First-principles data

formula, system, functional, remark, result
cluster of 2 In atoms on Si(111) with each top Si atom bonded to one CH3, "lowest form found, unreacted with the surface", HSE06+D3(BJ)//r2SCAN+rVV10, the same calculation in r2SCAN+rVV10 missed its lab check, energy per atom to break the cluster up completely into isolated adatoms on the surface 0.61 eV; dissociation energy for loss of one atom as an isolated adatom 1.23 eV; cluster binding energy per atom with respect to atoms in vacuum (> 0 if bound) 1.00 eV
GaAs(110)-supported Sb_4 cluster (bare support), "lowest form found, unreacted with the surface", HSE06+D3(BJ)//r2SCAN+rVV10, the same calculation in r2SCAN+rVV10 missed its lab check, energy per atom to break the cluster up completely into isolated adatoms on the surface 0.96 eV; cluster binding energy per atom with respect to atoms in vacuum (> 0 if bound) 3.04 eV; fragmentation energy into adsorbed clusters of 2 and 2 atoms 2.02 eV
a 6-atom Bi cluster on bare TaC(100), "lowest form found, unreacted with the surface", PBEsol, the same calculation in r2SCAN+rVV10 missed its lab check, energy per atom to break the cluster up completely into isolated adatoms on the surface -0.15 eV; dissociation energy for loss of one atom as an isolated adatom -0.22 eV; cluster binding energy per atom with respect to atoms in vacuum (> 0 if bound) 3.07 eV; fragmentation energy into adsorbed clusters of 4 and 2 atoms 0.20 eV; fragmentation energy into adsorbed clusters of 3 and 3 atoms 0.65 eV
Nb_4 cluster on the clean distorted cubic TaN(100) surface, "lowest form found, unreacted with the surface", RPBE, "the same calculation in r2SCAN+rVV10 missed its lab check; rests on an intact structure that is metastable against reacting with the surface; a soft, vacancy-free slab, unlike the real crystal", energy per atom to break the cluster up completely into isolated adatoms on the surface 1.48 eV; dissociation energy for loss of one atom as an isolated adatom 2.63 eV; formation energy per metal atom (reference: bulk metal) 1.17 eV; cluster binding energy per atom with respect to atoms in vacuum (> 0 if bound) 5.21 eV; fragmentation energy into adsorbed clusters of 2 and 2 atoms 2.35 eV
a 2-atom Ta cluster on bare β-Si3N4(0001), "lowest form found, unreacted with the surface", PBEsol, "the same calculation in r2SCAN+rVV10 missed its lab check; the intact adatom is only metastable; the surface is metastable, as it has a lower form; the flat form isn't level", energy per atom to break the cluster up completely into isolated adatoms on the surface -0.73 eV; dissociation energy for loss of one atom as an isolated adatom -1.45 eV
RuO2(110)-supported In_6 cluster (bare support), "lowest form found, unreacted with the surface", r2SCAN+rVV10, "this method missed its lab check; a larger cell may hold a lower, longer shape; the slab's magnetism may be an artefact", energy per atom to break the cluster up completely into isolated adatoms on the surface -0.18 eV; dissociation energy for loss of one atom as an isolated adatom -0.36 eV; cluster binding energy per atom with respect to atoms in vacuum (> 0 if bound) 3.11 eV; fragmentation energy into adsorbed clusters of 4 and 2 atoms -0.16 eV
a 2-atom Pd cluster on bare InP(110), "lowest form found, including any reaction with the surface", r2SCAN+rVV10, "this method missed its lab check; an atom lies within the surface; includes the cost of raising sunken adatoms to the surface; it reacts with the surface, and a lower structure may well be missing", energy per atom to break the cluster up completely into isolated adatoms on the surface 0.12 eV
RuAl(110)-supported Zn_3 cluster (bare support), "lowest form found, unreacted with the surface", RPBE, the same calculation in r2SCAN+rVV10 missed its lab check, energy per atom to break the cluster up completely into isolated adatoms on the surface 0.13 eV; dissociation energy for loss of one atom as an isolated adatom 0.21 eV; formation energy per metal atom (reference: bulk metal) -0.56 eV; cluster binding energy per atom with respect to atoms in vacuum (> 0 if bound) 1.30 eV
"a 3-atom Ir cluster on Ge(100)-(2×1), with one H on each dimer atom", "lowest form found, including any reaction with the surface", PBEsol, "the same calculation in r2SCAN+rVV10 missed its lab check; it reacts with the surface, and a lower structure may well be missing", energy per atom to break the cluster up completely into isolated adatoms on the surface 0.72 eV; formation energy per metal atom (reference: bulk metal) 1.00 eV
Ta5 cluster adsorbed on monolayer MoTe2, "lowest form found, unreacted with the surface", PBEsol, the same calculation in r2SCAN+rVV10 missed its lab check; rests on an intact structure that is metastable against reacting with the surface, energy per atom to break the cluster up completely into isolated adatoms on the surface 3.21 eV; dissociation energy for loss of one atom as an isolated adatom 4.58 eV; fragmentation energy into adsorbed clusters of 3 and 2 atoms 5.58 eV
TiC(100)-supported Bi_6 cluster (bare support), "lowest form found, unreacted with the surface", r2SCAN+rVV10, "this method missed its lab check; a larger cell may hold a lower, longer shape", energy per atom to break the cluster up completely into isolated adatoms on the surface 0.52 eV; dissociation energy for loss of one atom as an isolated adatom 0.37 eV; cluster binding energy per atom with respect to atoms in vacuum (> 0 if bound) 2.79 eV; fragmentation energy into adsorbed clusters of 4 and 2 atoms -0.23 eV; fragmentation energy into adsorbed clusters of 3 and 3 atoms -0.09 eV
a 2-atom Fe cluster on Ir(111), "lowest form found, unreacted with the surface", r2SCAN+rVV10, this method missed its lab check, energy per atom to break the cluster up completely into isolated adatoms on the surface 0.01 eV; dissociation energy for loss of one atom as an isolated adatom 0.01 eV; formation energy per metal atom (reference: bulk metal) 0.37 eV; cluster binding energy per atom with respect to atoms in vacuum (> 0 if bound) 4.52 eV
Nb5 cluster adsorbed on monolayer MoSe2, "lowest form found, unreacted with the surface", PBEsol, the same calculation in r2SCAN+rVV10 missed its lab check; the program warned about an electronic state, energy per atom to break the cluster up completely into isolated adatoms on the surface 2.51 eV; dissociation energy for loss of one atom as an isolated adatom 3.69 eV; formation energy per metal atom (reference: bulk metal) 2.50 eV; cluster binding energy per atom with respect to atoms in vacuum (> 0 if bound) 5.20 eV
3-atom Sn cluster on TiN(111) terminated by a complete O layer at the positions of the next N layer, "lowest form found, unreacted with the surface", PBEsol, the same calculation in r2SCAN+rVV10 missed its lab check; an idealized termination, energy per atom to break the cluster up completely into isolated adatoms on the surface -0.35 eV; dissociation energy for loss of one atom as an isolated adatom -0.33 eV
"a 3-atom In cluster on hydroxylated monoclinic HfO2(-111), with 2.3 terminal OH and 2.3 bridging OH per nm²", "lowest form found, unreacted with the surface", r2SCAN+rVV10, this method missed its lab check, energy per atom to break the cluster up completely into isolated adatoms on the surface 0.21 eV; dissociation energy for loss of one atom as an isolated adatom 0.40 eV; cluster binding energy per atom with respect to atoms in vacuum (> 0 if bound) 1.83 eV